With r2SCAN meta-GGA, we obtain for K2Cd2SSe2 (C2/m) a mean K-site bond distance (CN = 2) of 3.121 Å.
Calculations on K3In2GaO6 (C2/m) with r2SCAN meta-GGA yield a mean K-site bond distance (CN = 2) of 2.654 Å.